DFT results

Crystal; Symmetry; System; Method; Remark; Log10 of the solubility in Cl atoms per host atom (100 °C); Log10 of the solubility in Cl atoms per host atom (400 °C); Log10 of the solubility in Cl atoms per host atom (800 °C)
Ir (iridium); Fm-3m; Cl_i center, under 1 bar of Cl2, if no compound forms; RPBE on rescaled r²SCAN geometries; "not checked against measurements; the small cell strains the interstitial, raising its energy"; -117.1; -67.2; -44.0